compound, case, method, ¹⁴N isotropic hyperfine coupling constant [MHz], ¹⁴N anisotropic hyperfine constant b (A∥ = a + 2b) [MHz], net unpaired spin inside the atomic Voronoi polyhedron [electrons], s-orbital spin population in the atom's PAW sphere [electrons], p-orbital spin population in the atom's PAW sphere [electrons]
beta-silicon nitride, "substitutional chromium impurity at the silicon site, charge -2, spin 2, about Cs symmetry, nucleus: N with 2 Si at 1.66 Å and 1 Cr at 1.96 Å, 1.96 Å from the atom with the most spin", HSE, -3.14, 0.40, 0.061, -0.004, -0.001